Computed values

compound  symmetry  functional  mean spins with what they induce (Ag) [μB]
potassium tetrafluoroargentate(II) (K2AgF4)  Cmce  r2SCAN meta-GGA  1